DFT results

crystal  symmetry  functional  remark  net magnetization per magnetic atom after relaxation of the spin directions [μB]  magnetization allowing for noncollinear spins [T]
Er2Mn2O7  Fd-3m  r2SCAN meta-GGA  4f moments left out  3.00  0.59